formula, case, theory, remark, relative energy (polar Pca2_1 film = 0) [meV per formula unit]
P21/c HfO2, "epitaxially strained to the (011) plane of the polar phase at 0% biaxial strain, in its own lowest-energy orientation", DFT-r2SCAN, not checked against measurements, 46.6